Calculated properties

MnPdTeO₆(0001) in #163, top layer half a layer of Mn, then 3 O, from the bulk band edges
functional: HSE06 hybrid DFT
ionization potential (IP): 7.09 eV

Ba(NO₃)Cl(101) in #62, top layer Cl, then Ba
functional: r2SCAN meta-GGA
outward relaxation of surface Cl atoms relative to the slab center: -0.22 Å

Re₆Se₇I₄ in #161, substitutional Te on the I site (Te_I), Wyckoff position 6a (0, 0, 0.14)
functional: r²SCAN+rVV10 with HSE06 band edges
remark: further charges may be stable
acceptor ionization energy (0/-): 0.73 eV
(0/-) CTL below the CBM: 1.76 eV

h-boron nitride in #194, B–H defect pair (B_N–Hᵢ)
functional: r2SCAN meta-GGA
remark: B_N–H_i(-3) may not be converged; at or just beyond a band edge in HSE06
(-/3-) CTL above the VBM: 5.16 eV

ZrPdCuSi₂ in #119, dilute Ga dopant
functional: r2SCAN meta-GGA
remark: it replaces Si; with a chemical potential of -0.35 eV for the replaced atom
heat of solution ΔH_sol from the pure element: 0.02 eV

IrBi₂(001) in #14, top layer Bi, then Bi and Ir
functional: r²SCAN+rVV10
direction-averaged surface stress (tensile positive): 0.0 N/m

MgAl2O4 spinel in Fd-3m, Be on Al's site, in the growth that favours it most
functional: r²SCAN with HSE06 band edges
defect formation energy at the valence band maximum (q = +3): 1.65 eV
defect formation energy at the valence band maximum (q = +2): 1.79 eV
defect formation energy at the valence band maximum (q = 0): 2.63 eV
defect formation energy at the valence band maximum (q = -1): 4.96 eV

Bi₁₄O₁₆(SeO₄)₅ in #5, O vacancy (V_O), Wyckoff site 4c, atomic coordinates 0.23, 0.22, 0.31
functional: HSE06 hybrid DFT
remark: further charges may be stable
(2+/0) CTL above the VBM: 2.71 eV
(2+/0) CTL below the CBM: 1.15 eV